First-principles data

Formula, Case, Method, Carbon–silicon bond distance in the defect center [Å], Mean Si–N distance (defect Si to 3 N neighbours) [Å]
AlN, "substitutional C impurity at the N site paired with a substitutional Si impurity at the Al site, Cs-symmetric defect, net charge +1", HSE06 at r²SCAN's lattice, 1.825, 1.780